{"formula": "anti-CdI2-type OTi2", "sg": "P-3m1", "case": "+4.5% shear deformation between [11-20] and [1-100]", "xc": "PBEsol+DMFT", "largest lasting moment of a d shell in the paramagnet [μB]": 0.083, "largest instantaneous moment of a d shell [μB]": 1.575, "mass enhancement of the quasiparticles": 1.221}
{"formula": "monoclinic Al3As2GaPSb", "sg": "Cm", "xc": "DFT (LDA)", "formation energy [eV per atom]": -0.35}
{"formula": "La2PdIrMg4", "sg": "Amm2", "xc": "PET-OMAD-S (machine-learned potential)", "remark": "without LO-TO splitting", "highest zone-center phonon frequency [cm⁻¹]": 253}
{"formula": "monoclinic BiNa2Te4Y", "sg": "P2/m", "case": "(100)-plane biaxial strain: +2%", "xc": "DFT-HSE06", "computed smallest direct gap [eV]": 1.982}